[rev-vdW-DF2 on r²SCAN+rVV10 geometries] amorphous SiO2 with one OH group per six Si atoms (Si36O75H6 model), reaction Si-OH + HF → Si-F + H2O of one molecule with one Si-OH bond, for one reaction site picked to give a low-energy transition state, where O joining 1 H and 1 Si at 122° is displaced from Si bonded to 4 O, breaking a 1.62 Å bond (remark: not checked against measurements; the glass is a bond-switching model; counted from a lower form of the glass): reactant complex energy with respect to the isolated molecule and the empty glass = -0.44 eV
[PBE0-D3(BJ) on r²SCAN+rVV10 geometries] glassy SiO_x at x = 1.75 (Si40O70 structural model), reaction Si-O + HF → Si-F + H-O of one molecule with one Si-O bond, for one representative 1.62 Å Si–O bond, attacked Si coordinated by 4 O, leaving O by 2 Si, Si–O–Si angle 135° (remark: not checked against measurements; the glass is a bond-switching model): reactant complex energy with respect to the isolated molecule and the empty glass = -0.39 eV
[rev-vdW-DF2 on r²SCAN+rVV10 geometries] hydrogenated amorphous silicon, with 10% H (modelled as H12Si108), reaction Si-Si + H2O → Si-OH + H-Si of one molecule with one Si-Si bond, at one 2.34 Å bond picked as typical, with the attacked Si bonded to 4 Si, and the leaving Si to 4 Si at angles of 106°, 106° and 109° to the bond (remark: not checked against measurements; a learned potential made the glass; some cells of the glass have a lower form): reactant complex energy with respect to the isolated molecule and the empty glass = 1.04 eV
[r²SCAN on r²SCAN+rVV10 geometries] amorphous hydrogenated carbon (a-C:H) containing 36 at.% hydrogen (C96H54 model), reaction C=C + H2O → C(OH)-CH of one molecule with one C=C bond, at one 1.34 Å bond picked for a low transition state, with the attacked C bonded to 3 C, and the double bond's other C to 1 H and 2 C at angles of 116° and 128° to the bond (remark: not checked against measurements; the glass is a bond-switching model): reactant complex energy with respect to the isolated molecule and the empty glass = -0.17 eV
[rev-vdW-DF2 on r²SCAN+rVV10 geometries] SiO2 in non-crystalline form, reaction Si-O + NH3 → Si-NH2 + H-O of one molecule with one Si-O bond, for one representative 1.63 Å Si–O bond, attacked Si coordinated by 4 O, leaving O by 2 Si, Si–O–Si angle 126° (remark: not checked against measurements; a learned potential made the glass; other bonds change too): reactant complex energy with respect to the isolated molecule and the empty glass = -0.17 eV
[r²SCAN+rVV10] OSG network (SiCOH) of composition Si30C10O55H30 with a third as many CH3 groups as silicon atoms, reaction Si-O + H2 → Si-H + H-O of one molecule with one Si-O bond, for one representative 1.61 Å Si–O bond, attacked Si coordinated by 4 O, leaving O by 2 Si, Si–O–Si angle 132° (remark: not checked against measurements; the glass is a bond-switching model): reactant complex energy with respect to the isolated molecule and the empty glass = -0.09 eV
[PBE0-D3(BJ) on r²SCAN+rVV10 geometries] Si32C16O48H32 supercell representing OSG (SiCOH) with one CH2 bridge per three oxygen bridges, reaction Si-O + H2 → Si-H + H-O of one molecule with one Si-O bond, for one 1.63 Å Si–O bond selected for low transition-state energy, attacked Si coordinated by 3 O and 1 C, leaving O by 2 Si, Si–O–Si angle 138° (remark: not checked against measurements; the glass is a bond-switching model): reactant complex energy with respect to the isolated molecule and the empty glass = -0.15 eV
[rev-vdW-DF2 on r²SCAN+rVV10 geometries] ZrO2 in non-crystalline form, reaction Zr-O + H2O → Zr-OH + H-O of one molecule with one Zr-O bond, representative scissile bond of 2.05 Å, attacked Zr center 7-fold coordinated by O, departing O 3-fold by Zr, angled 98° and 140° from that bond (remark: not checked against measurements; a learned potential made the glass; other bonds change too; the search is unsure in glasses with a metal): reactant complex energy with respect to the isolated molecule and the empty glass = 1.55 eV
[r²SCAN on r²SCAN+rVV10 geometries] a-SiC:H with 42 at.% H (modeled as Si40C44H60), reaction Si-C + H2O → Si-OH + H-C of one molecule with one Si-C bond, for one 1.9 Å bond chosen for a low-energy transition state, attacked Si bonded to 4 C, leaving C bonded to 4 Si at 86°, 121° and 122° to that bond (remark: not checked against measurements; the glass is a bond-switching model): reactant complex energy with respect to the isolated molecule and the empty glass = -0.10 eV
[PBE0-D3(BJ) on r²SCAN+rVV10 geometries] Si-rich a-SiN:H with 13 at.% H (Si52N56H16 model), reaction Si-Si + H2O → Si-OH + H-Si of one molecule with one Si-Si bond, at one 2.26 Å bond selected for low transition-state energy, attacked Si coordinated by 3 N and 1 Si, leaving Si by 3 N and 1 Si, its other bonds at 96°, 109° and 122° to the breaking bond (remark: not checked against measurements; the glass is a bond-switching model): reactant complex energy with respect to the isolated molecule and the empty glass = -0.56 eV
[rev-vdW-DF2 on r²SCAN+rVV10 geometries] phosphosilicate glass with one P to eight Si (modelled as Si32P4O74), reaction Si-O + H2O → Si-OH + H-O of one molecule with one Si-O bond, at one 1.62 Å bond picked as typical, with the attacked Si bonded to 4 O, and the leaving O to 2 Si at an angle of 148° to the bond (remark: not checked against measurements; the glass is a bond-switching model): reactant complex energy with respect to the isolated molecule and the empty glass = -0.12 eV
[r²SCAN+rVV10] Zn2SiO4 in non-crystalline form, reaction Si-O + H2O → Si-OH + H-O of one molecule with one Si-O bond, single typical site, bond length 1.62 Å, target Si coordination: 4 O, leaving O coordination: 1 Si and 2 Zn, angles to the bond at O: 120°, 141° (remark: not checked against measurements; a learned potential made the glass; other bonds change too; the search is unsure in glasses with a metal): reactant complex energy with respect to the isolated molecule and the empty glass = 0.11 eV
[rev-vdW-DF2 on r²SCAN+rVV10 geometries] hydrogenated amorphous silicon carbonitride (a-SiCN:H, 21 at.% H, Si46N32C26H28 cell), reaction Si-N + H2O → Si-OH + H-N of one molecule with one Si-N bond, representative scissile bond of 1.79 Å, attacked Si center 4-fold coordinated by N, departing N 3-fold by Si, angled 115° and 124° from that bond (remark: not checked against measurements; the glass is a bond-switching model; other bonds change too; this glass's gap and easiest reactions may be those of defects): reactant complex energy with respect to the isolated molecule and the empty glass = 0.46 eV
[r²SCAN+rVV10] sp²-bonded amorphous BN, reaction B-N + NH3 → B-NH2 + H-N of one molecule with one B-N bond, representative scissile bond of 1.5 Å, attacked B center 3-fold coordinated by N, departing N 3-fold by B, angled 114° and 115° from that bond (remark: not checked against measurements; the glass is a bond-switching model; other bonds change too): reactant complex energy with respect to the isolated molecule and the empty glass = 0.18 eV
[PBE0-D3(BJ) on r²SCAN+rVV10 geometries] Ta2O5 in non-crystalline form, reaction Ta-O + H2O → Ta-OH + H-O of one molecule with one Ta-O bond, one bond chosen for product stability, 1.92 Å long, coordination 6 O at the attacked Ta and 2 Ta at the leaving O, angle at that O 143° (remark: not checked against measurements; a learned potential made the glass; other bonds change too; the search is unsure in glasses with a metal): reactant complex energy with respect to the isolated molecule and the empty glass = -0.79 eV
[r²SCAN on r²SCAN+rVV10 geometries] amorphous SiN:H containing 20 at.% hydrogen (modeled as Si44N62H26), reaction Si-N + H2O → Si-OH + H-N of one molecule with one Si-N bond, at one 1.79 Å bond picked for a low transition state and for a low product, with the attacked Si bonded to 1 H and 3 N, and the leaving N to 1 H and 2 Si at angles of 109° and 136° to the bond (remark: not checked against measurements; the glass is a bond-switching model; includes a lasting rearrangement of the glass): reactant complex energy with respect to the isolated molecule and the empty glass = -0.50 eV